Calculated properties

When gaseous SnH3(OiPr) (name: trihydrido(isopropoxo)tin) is calculated with binary-encounter-Bethe (BEB) theory on G0W0 levels//ωB97X-D3(BJ) (remark: not checked against measurements), the electron-impact total ionization cross section (TICS) at 10 eV is 0.00841 Å², the electron-impact total ionization cross section (TICS) at 12 eV is 0.345 Å², the electron-impact total ionization cross section (TICS) at 15 eV is 2.07 Å², the electron-impact total ionization cross section (TICS) at 20 eV is 5.78 Å², the electron-impact total ionization cross section (TICS) at 30 eV is 11.0 Å² and the electron-impact total ionization cross section (TICS) at 50 eV is 15.0 Å². We ran binary-encounter-Bethe (BEB) theory on Hartree-Fock orbitals with an ωB97M-V threshold on gaseous CoCl2(SMe2) (name: dichloro(dimethyl sulfide)cobalt) (remark: not checked against measurements) and found that its electron-impact total ionization cross section (TICS) at 10 eV is 0.0144 Å² and its electron-impact total ionization cross section (TICS) at 12 eV is 0.330 Å².